Simulation summary

K2PaNpN4 (No. 10) by r2SCAN -> mean Bader basin volume (K) 19.9 Å³, mean Bader basin volume (Pa) 17.7 Å³, mean Bader basin volume (Np) 17.2 Å³, mean Bader basin volume (N) 16.5 Å³
AgInTeSe (No. 9) by r2SCAN+rVV10 -> mean Bader basin volume (Ag) 24.7 Å³, mean Bader basin volume (In) 22.9 Å³, mean Bader basin volume (Te) 40.9 Å³, mean Bader basin volume (Se) 33.1 Å³
ScPdAuZn (No. 216) by r2SCAN -> mean Bader basin volume (Sc) 10.1 Å³, mean Bader basin volume (Pd) 20.0 Å³, mean Bader basin volume (Au) 22.9 Å³, mean Bader basin volume (Zn) 13.2 Å³
Ba2Mg2Al15 (No. 166) by r2SCAN -> mean Bader basin volume (Ba) 25.8 Å³, mean Bader basin volume (Mg) 6.5 Å³, mean Bader basin volume (Al) 21.1 Å³
Ni2Pd6Cu (Fmmm) by r2SCAN -> mean Bader basin volume (Ni) 10.7 Å³, mean Bader basin volume (Pd) 15.3 Å³, mean Bader basin volume (Cu) 10.7 Å³
WMo2Te4Se2 (No. 156) by r2SCAN+rVV10 -> mean Bader basin volume (W) 16.4 Å³, mean Bader basin volume (Mo) 15.2 Å³, mean Bader basin volume (Te) 31.0 Å³, mean Bader basin volume (Se) 25.7 Å³
Sc4Ir2Cu3 (No. 164) by r2SCAN -> mean Bader basin volume (Sc) 10.6 Å³, mean Bader basin volume (Ir) 27.2 Å³, mean Bader basin volume (Cu) 16.9 Å³
C14H14CoN2O8 (No. 2) by r2SCAN+rVV10 -> mean Bader basin volume (N) 9.8 Å³, mean Bader basin volume (H) 4.0 Å³, mean Bader basin volume (Co) 9.0 Å³, mean Bader basin volume (C) 9.4 Å³, mean Bader basin volume (O) 15.5 Å³
SrPtZn (No. 129) by r2SCAN -> mean Bader basin volume (Sr) 20.2 Å³, mean Bader basin volume (Pt) 33.8 Å³, mean Bader basin volume (Zn) 14.5 Å³
HoRuGa3 (No. 221) by r2SCAN -> mean Bader basin volume (Ho) 15.4 Å³, mean Bader basin volume (Ru) 19.7 Å³, mean Bader basin volume (Ga) 16.9 Å³
K2TlAs (Pbcm) by r2SCAN+rVV10 -> mean Bader basin volume (K) 23.1 Å³, mean Bader basin volume (Tl) 37.6 Å³, mean Bader basin volume (As) 44.8 Å³
Mg2Sn3O8 (No. 186) by r2SCAN -> mean Bader basin volume (Mg) 5.1 Å³, mean Bader basin volume (Sn) 10.1 Å³, mean Bader basin volume (O) 14.6 Å³